Simulation summary

We ran DFT (r2SCAN) on an O atom (bonded to 1 In, 1 Ga and 2 Zn; 3.38 Å from the defect) at an O vacancy (charge +2; the missing O was bonded to 1 Ga and 2 Zn; nearest metals Ga at 2.5 Å, Zn at 2.8 Å, Zn at 2.9 Å, In at 3.0 Å and Ga at 3.7 Å) in low-density a-InGaZnO4 model with ρ = 4.75 g·cm⁻³ (remark: such values missed their lab check; a learned potential made the glass) and found that its oxygen-17 quadrupolar coupling C_Q is 1.95 MHz and its asymmetry η_Q of the quadrupole coupling tensor is 0.70.